1. a-InGaZnO₄, Ga atom (bonded to 4 O; 3.24 Å from the defect) at interstitial H (charge +1; as a hydroxyl; nearest metals In at 2.3 Å, Ga at 2.4 Å, In at 2.5 Å, Ga at 2.6 Å and Ga at 2.9 Å): HSE06 on r²SCAN geometries (remark: such values missed their lab check; a learned potential made the glass) quadrupole coupling C_Q of ⁷¹Ga 16.1 MHz
2. In-Ga-Zn oxide (amorphous, 1:2:1 metal atomic ratio), Ga atom (bonded to 5 O; 3.70 Å from the defect) at an O vacancy holding one H (charge -1; as H on metal; the missing O was bonded to 1 Ga and 3 Zn; nearest metals Zn at 1.7 Å, Zn at 1.8 Å, Zn at 2.3 Å, Ga at 2.8 Å and In at 3.5 Å): LAK on r²SCAN geometries (remark: such values missed their lab check; a learned potential made the glass; metals trap two of the electrons, and in HSE06 such forms are almost never as stable as charge +1; the sign means little, as η is near 1) quadrupole coupling C_Q of ⁷¹Ga -9.0 MHz
3. a-Ga₂O₃, Ga atom (bonded to 4 O at 1.80 to 1.88 Å), pristine, quenched model 1: r²SCAN with semicore states (remark: such values missed their lab check; a learned potential made the glass) quadrupole coupling C_Q of ⁷¹Ga 17.7 MHz
4. amorphous InGaO_x (In/Ga = 1/1), Ga atom (bonded to 4 O; 4.00 Å from the defect) at an O vacancy holding two H (charge 0; as two H on metals; the missing O was bonded to 2 In and 1 Ga; nearest metals Ga at 1.9 Å, In at 2.1 Å, In at 2.2 Å, Ga at 3.6 Å and In at 3.7 Å): r2SCAN meta-GGA (remark: such values missed their lab check; a learned potential made the glass) quadrupole coupling C_Q of ⁷¹Ga -10.0 MHz, field-gradient asymmetry η 0.29
5. In-Ga-Zn oxide (amorphous, 1:3:2 metal atomic ratio), Ga atom (bonded to 5 O; to 4 O without the defect; 3.51 Å from the defect) at an O vacancy (charge +2; the missing O was bonded to 3 Ga; nearest metals Ga at 1.7 Å, Ga at 1.9 Å, Zn at 3.1 Å, Zn at 3.3 Å and Ga at 3.4 Å): HSE06 on r²SCAN geometries (remark: such values missed their lab check; a learned potential made the glass; includes a lasting rearrangement of the glass) quadrupole coupling C_Q of ⁷¹Ga -12.2 MHz
6. In-Ga-Zn oxide (amorphous, 2:3:1 metal atomic ratio), Ga atom (bonded to 4 O; 3.35 Å from the defect) at interstitial H (charge -1; as a hydroxyl; nearest metals Zn at 2.5 Å, Ga at 2.5 Å, Ga at 2.6 Å, Ga at 2.8 Å and Ga at 3.2 Å): HSE06 on r²SCAN geometries (remark: such values missed their lab check; a learned potential made the glass; metals trap two of the electrons, and in HSE06 such forms are almost never as stable as charge +1) quadrupole coupling C_Q of ⁷¹Ga 15.8 MHz
7. amorphous GaZnO_x (Ga/Zn = 1/1), Ga atom (bonded to 4 O; 3.97 Å from the defect) at an O vacancy holding two H (charge +2; as one H on metal and a hydroxyl; the missing O was bonded to 2 Ga and 1 Zn; nearest metals Ga at 1.7 Å, Ga at 2.1 Å, Zn at 2.2 Å, Zn at 3.3 Å and Zn at 3.5 Å): LAK on r²SCAN geometries (remark: such values missed their lab check; a learned potential made the glass) quadrupole coupling C_Q of ⁷¹Ga 14.5 MHz
8. In-Ga-Zn oxide (amorphous, 2:2:1 metal atomic ratio), Ga atom (bonded to 4 O at 1.79 to 1.88 Å), pristine, quenched model 1: HSE06 on r²SCAN geometries (remark: such values missed their lab check; a learned potential made the glass) quadrupole coupling C_Q of ⁷¹Ga -25.1 MHz
9. amorphous In-Ga oxide (In:Ga = 1:2), Ga atom (bonded to 4 O; 3.98 Å from the defect) at an O vacancy (charge 0; the missing O was bonded to 4 Ga; nearest metals Ga at 1.8 Å, Ga at 2.1 Å, Ga at 2.3 Å, Ga at 2.3 Å and Ga at 3.2 Å): LAK on r²SCAN geometries (remark: such values missed their lab check; a learned potential made the glass) quadrupole coupling C_Q of ⁷¹Ga -12.2 MHz
10. In-Ga-Zn oxide (amorphous, 3:1:1 metal atomic ratio), Ga atom (neighbours O at 1.86, 1.87, 1.94 and 1.96 Å; H at 1.67 Å; nearest metal Ga at 3.07 Å; 1.67 Å from the defect) at interstitial H (charge -1; as H on metal; nearest metals Ga at 1.7 Å, In at 1.8 Å, Zn at 2.7 Å, In at 3.2 Å and In at 3.3 Å): HSE06 on r²SCAN geometries (remark: such values missed their lab check; a learned potential made the glass; usually not the lowest form at this charge; the sign means little, as η is near 1) quadrupole coupling C_Q of ⁷¹Ga -18.6 MHz, field-gradient asymmetry η 0.91
11. In-Ga-Zn oxide (amorphous, 5:1:3 metal atomic ratio), Ga atom (bonded to 4 O; 3.24 Å from the defect) at an O vacancy holding one H (charge -1; as H on metal; the missing O was bonded to 1 Ga and 2 Zn; nearest metals Zn at 2.0 Å, Zn at 2.0 Å, Ga at 2.1 Å, In at 2.6 Å and Ga at 3.3 Å): LAK on r²SCAN geometries (remark: such values missed their lab check; a learned potential made the glass; metals trap two of the electrons, and in HSE06 such forms are almost never as stable as charge +1) quadrupole coupling C_Q of ⁷¹Ga -9.7 MHz